DFT results

When the reaction ScCl* + F* + SiCl4(g) → ScCl2* + SiFCl3(g) at a top Sc atom (originally bonded to 5 F) on ScF3(100) at its fivefold site (1.62 nm² cell) is calculated with HSE06-D3(BJ)//r2SCAN+rVV10 (remark: not checked against measurements; a state may be metastable), the reaction energy of the ligand's uptake is -0.09 eV.
When the 11 O atoms (those within 4 Å of the defect) at an O vacancy (charge 0; the missing O was bonded to 2 In and 2 Zn; nearest metals In at 1.6 Å, Zn at 1.8 Å, Zn at 2.1 Å, In at 2.3 Å and Ga at 3.7 Å) in In-Ga-Zn oxide (amorphous, 5:1:6 metal atomic ratio) is calculated with DFT (r2SCAN) (remark: not checked against measurements; a learned potential made the glass), the mean initial-state O 1s binding-energy shift (relative to the same atoms without the defect) is 0.14 eV.
When the reaction Mo(CO)6 → Mo(CO)5* + CO at a full inhibitor layer of hexafluoroacetylacetone (enol) (bound by Hhfac + OH* → C5HO2F6* + H2O; 2.7 per nm²), less one molecule per cell, on OH-terminated amorphous Al₂O₃ (7.2 OH nm⁻²) (in-plane cell area 1.11 nm²) is calculated with rev-vdW-DF2//r2SCAN+rVV10 (remark: not checked against measurements; an unconfirmed saddle; one patch of a glass that a learned potential made; the slab has a lower form), the transition-state energy (relative to the separated reactants) is 1.72 eV and the activation barrier (from the adsorbed state) is 2.07 eV.
We ran B2GP-PLYP-D3(BJ)//ωB97X-D3(BJ) on the gas-phase dissociative electron attachment e⁻ + CHFClI → CFClI⁻ + H (remark: not checked against measurements) and found that its thermochemical threshold energy at 0 K is 1.75 eV.
We ran DFT (LDA) on Mg-doped polar orthorhombic ZrO₂ (Pca2₁) with Mg on 3.12% of cation sites and charge-compensating vacancies on 1.56% of O sites (uniform switching through the tetragonal structure, (001) film, ε_biax = +3%, one quasirandom Zr₃₁MgO₆₃ cell) (remark: not checked against measurements; the tetragonal structure is no minimum here, so the path may pass by others) and found that its energy of the reversed state relative to the start, with the dopants left in place is 7.1 meV per formula unit and its spontaneous polarization (half the charge switched along c) is 42.4 μC/cm².
We ran ωB97M-V//ωB97X-D3(BJ) on the gas-phase dissociative ionization e⁻ + Mo(NtBu)(NMe2)2 → Mo(NtBu)(NMe2)⁺ + NMe2 + 2 e⁻ (remark: not checked against measurements; a ground state's spin is unsure) and found that its thermochemical threshold energy at 0 K is 9.42 eV.
When Ru migration by the interstitial mechanism in HfN (space group Fm-3m) is calculated with DFT (r2SCAN) (remark: not checked against measurements), the energy of the true interstitial above the lowest form, where it takes a host atom's site is 0.13 eV.
We ran RPBE//rev-vdW-DF2 on the surface reaction CHC_ads → C2_ads + H_ads on Ru(0001) with 11.8 × 10¹⁴ cm⁻² of preadsorbed F (slab cell with a surface area of 1.02 nm²) (remark: the layer rearranges into a higher form than its reference, and a lower one may exist) and found that its activation barrier from the adsorbed reactant is 2.08 eV, its reverse activation barrier from the separately adsorbed products is 0.27 eV and its energy of the transition state less that on the clean surface, both relative to the gas is 2.93 eV.
When C on In's site in free-standing monolayer InSe is calculated with rev-vdW-DF2, the most stable charge with Fermi level in mid gap is 1 e.
When a free-standing (100) slab of monoclinic (P21/c) Hf₀.₅Zr₀.₅O₂ with 6 cation layers (alternating Hf and Zr planes, 3 H₂O adsorbed per 27 Å² cell on each surface) is calculated with r2SCAN+rVV10 (remark: not checked against measurements), the mean bond length in cation layer 1 (counted from the surface, mean of both faces) is 2.138 Å, the mean bond length in cation layer 2 (counted from the surface, mean of both faces) is 2.136 Å and the mean bond length in cation layer 3 (counted from the surface, mean of both faces) is 2.135 Å.
We ran RPBE//r2SCAN+rVV10 on the reaction Ga(NH3)* + NH3(g) → Ga(NH3)2* at a top Ga atom (originally bonded to 3 F and 2 O) on fluorinated β-Ga2O3(010), with 11.6 F per nm² (1.37 nm² cell) (remark: not checked against measurements; a state may be metastable; the surface is metastable, as it has a lower form) and found that its reaction energy of the ligand's uptake is 0.34 eV.
When the reaction Sc(acac)* + Hacac(g) → Sc(acac)2* + H* (on O) at a top Sc atom (originally bonded to 5 O) on clean bixbyite Sc₂O₃(111) (1.67 nm² slab cell) is calculated with HSE06-D3(BJ)//r2SCAN+rVV10 (remark: not checked against measurements; a state may be metastable), the reaction energy of the ligand's uptake is -1.80 eV.
We ran HSE06 on r2SCAN geometries on an O atom (bonded to 3 In and 1 Zn; 2.37 Å from the defect) at an O vacancy holding one H (charge -1; as H on metal; the missing O was bonded to 3 In and 1 Zn; nearest metals In at 1.7 Å, In at 2.3 Å, In at 2.5 Å, In at 2.5 Å and Zn at 3.5 Å) in amorphous ternary oxide containing indium and zinc in a mole ratio of 1 to 1 (remark: such values missed their lab check; a learned potential made the glass; it may ionize in a larger cell; metals trap two of the electrons, and in HSE06 such forms are almost never as stable as charge +1) and found that its quadrupole coupling C_Q of ¹⁷O is -2.81 MHz.
We ran harmonic transition-state theory on optB88-vdW//rev-vdW-DF2 on COOH* → CO₂* + H* on the Si-terminated (10-11) surface of hexagonal MoSi₂ (remark: the same calculation in rev-vdW-DF2 missed its lab check on barriers) and found that its log10 of the backward rate constant in s⁻¹ (300 °C, per site at unit coverages) is 3.2.
When a substrate-free layer, 0.74 nm thick, parallel to the (111) plane of NiAl (space group Pm-3m) (9 atomic layers, Al-terminated on both sides, T = 300 K, transport along [1-21]) is calculated with PBEsol on rescaled r2SCAN geometries (remark: not checked against measurements), the ballistic conductance per width (Fermi level shifted by -0.2 eV) is 9.35 G₀/nm, the ballistic conductance per width (Fermi level shifted by -0.1 eV) is 8.79 G₀/nm, the ballistic conductance per width (Fermi level shifted by +0.1 eV) is 8.89 G₀/nm and the ballistic conductance per width (Fermi level shifted by +0.2 eV) is 9.06 G₀/nm.
We ran PBE0-D3(BJ)//ωB97X-D3(BJ) on the gas-phase dissociative electron attachment e⁻ + EtPO3H2 → PO(OH)2 + C2H5⁻ (parent molecule: ethylphosphonic acid) (remark: not checked against measurements) and found that its thermochemical threshold energy at 0 K is 4.12 eV.
When F solute at the Σ3 (112)[1-10] STGB in fcc Cu (Cu-site substitution, d = 2.5 Å from the GB plane, GB area per solute 0.63 nm²) is calculated with DFT (r2SCAN) (remark: this method missed its lab check), the segregation energy from a substitutional site in bulk Cu (negative if bound) is -0.37 eV.
When the reaction benzotriazole → C6H4N3* + H* (by C-H scission) on bare Mo(110) surface (in-plane cell area 1.12 nm²) is calculated with RPBE//r2SCAN+rVV10 (remark: not checked against measurements), the reaction energy (from the separated reactants to the adsorbed products) is -1.46 eV.
We ran optB88-vdW//r2SCAN+rVV10 on the reaction MoCl5 → MoCl4* + Cl* at a full inhibitor layer of bis(dimethylamino)dimethylsilane (bound by SiMe2(NMe2)2 + H* → SiC4H12N* + C2H7N; 1.7 per nm²) on OH-terminated amorphous HfO₂ (6.7 OH nm⁻²) (in-plane cell area 1.19 nm²) (remark: not checked against measurements; a higher saddle may lie on the way; an unconfirmed saddle; one patch of a glass that a learned potential made) and found that its transition-state energy (relative to the separated reactants) is -0.48 eV, its activation barrier (from the adsorbed state) is 0.42 eV and its shift of the transition-state energy by the inhibitor (inhibited less uninhibited surface, each at its best site) is 1.88 eV.
We ran DFT (r2SCAN) on Cl at the coincidence interface of Cu(111) with N-terminated wurtzite AlN(000-1) (substituting on the most compressed Cu site, one solute atom per 0.72 nm², matched at 13:9 surface cells, rotated by 13.9°, AlN strained by -2.2% and -2.2%) (remark: not checked against measurements; an idealized interface, with no sites tried inside the AlN) and found that its segregation energy from a substitutional site in bulk Cu (negative if bound) is -1.47 eV.
When gaseous TiCpH3 (name: (cyclopentadienyl)trihydridotitanium) is calculated with ωB97M-V without VV10//ωB97X-D3(BJ), the dipole moment is 2.21 D.
When O migration (inward) at C54 TiSi₂(111) (Si termination) (axes a < b < c, the most weakly bound atom of an adsorbed layer of 10.3 O atoms/nm² (7 per cell), with the others left on the surface, from its most stable site up to 2.15 Å deep to that 2.15 to 4.3 Å deep) is calculated with BEEF-vdW on rescaled rev-vdW-DF2 geometries (remark: not checked against measurements; the clean surface is partly reconstructed; metastable, as a structure with another adatom moved lies lower), the overall barrier (without zero-point energy) is 1.86 eV.
We ran DD-r2SCAN on a Fe dopant on a Zr site (Fe_Zr) in monoclinic ZrO₂ (space group P2₁/c) (ground-state structure at each charge state q) (remark: the spin is unsure; the supercell may bias an open shell's anisotropy; not checked against measurements) and found that its slope of the formation energy with tensile biaxial strain in the (001) plane (charge 0) is 124 meV/% and its slope of the formation energy with tensile strain under uniaxial stress along [100] (charge 0) is 14 meV/%.
When an O atom (bonded to 3 In and 1 Zn; 3.15 Å from the defect) at an O vacancy holding one H (charge -1; as H on metal; the missing O was bonded to 3 In and 1 Zn; nearest metals In at 2.0 Å, In at 2.1 Å, Zn at 2.3 Å, In at 2.5 Å and Zn at 3.3 Å) in In-Ga-Zn oxide (amorphous, 2:1:1 metal atomic ratio) is calculated with DFT (r2SCAN) (remark: not checked against measurements; a learned potential made the glass; it may ionize in a larger cell; metals trap two of the electrons, and in HSE06 such forms are almost never as stable as charge +1; includes a lasting rearrangement of the glass; without the cell's charged background, about 0.2 eV higher per unit of positive charge; with the core hole its sign may differ), the initial-state O 1s binding-energy shift (relative to its element's mean in the defect-free film) is -0.11 eV and the initial-state O 1s binding-energy shift (relative to the same atom without the defect) is -0.02 eV.